Q: What does PBEsol give for BaMgAgGa (space group R3m) (at 1.5 gigapascals)?
A: The mean atomic volume is 26.3 A^3/atom.